Calculated properties

According to LDA, Pt4Si (I4/m) has a DOS near E_F (about ±0.2 eV) of 0.830 states/eV per atom.
At the SCAN+rVV10 level, Al4GaN2As3 (R3m) shows a DOS near E_F (about ±0.2 eV) of 0.043 states/eV per atom.